GdTe2 (space group P4/nmm, no. 129), under uniaxial strain of +2% in the [001] direction
functional: PBEsol
mean transverse strain: -0.391 %

Co3Ir2Si5 (space group C2/m, no. 12)
functional: r²SCAN
volume: 11.9 Å³/atom

Ag2CdCu3Ga2S8 (space group P1), at 8 GPa
functional: PBEsol
volume: 18.2 Å³/atom

LaAuOS (space group Cmme, no. 67)
functional: LDA+U+SOC
calculated band gap: 0.63 eV

V3Cr2 (space group I4/mmm)
functional: SevenNet-l3i5 (machine-learned potential)
bulk modulus: 240 GPa

Yb2O2S (space group P-3m1)
functional: r2SCAN+rVV10
remark: 4f levels left out
hole mass (harmonic mean over directions): 0.897 m_e

Pt6Cu8SnPb (space group P-1, no. 2)
functional: HSE06
calculated band gap: 0.00 eV

Sr2Ta3O8 (space group C2/m, no. 12)
functional: PBEsol
remark: doubtful: a missing or small moment may come from starting with too little spin, or none
density of states within about 0.4 eV of the Fermi level: 0.346 states/eV per atom

FeNb2S6 (space group Cm, no. 8)
functional: r2SCAN+D3(BJ)
volume: 18.2 Å³/atom

C10CdMn2O10 (space group P-1, no. 2)
functional: r2SCAN+rVV10
calculated smallest direct gap: 3.459 eV

TcPt3O6 (space group Cmmm)
functional: HSE06
density of states within about 0.2 eV of the Fermi level: 0.169 states/eV per atom

CaHfO3 (space group P63/mmc, no. 194)
functional: HSE06
calculated smallest direct gap: 5.206 eV